Simulation summary

## 5-atom tin cluster on the (111) surface of silicon, each top Si atom capped by one H, most stable 3D or vertical isomer
r²SCAN+rVV10 results
shortest Sn-Sn distance within the cluster: 2.80 Å
shortest distance to a surface H atom: 2.82 Å
net Bader charge on the cluster: 0.09 e
net Hirshfeld spin moment on the cluster: 0.0 μB
adhesion energy against the free cluster frozen in this shape (positive if bound): 0.49 eV